Computed values

Calculations on an O atom (in Cl3MoO; bonded to Mo) of the adsorbed product of the step MoOCl4 → MoOCl3* + Cl* on bare Pt(111) (coverage 0.94 per nm²) with r2SCAN+rVV10 (remark: the program warned about the relaxation's electronic state; the product may have lower forms) yield a bond length O-Mo of 1.66 Å and a height above the adsorbate-free surface's top heavy atom of 3.1 Å.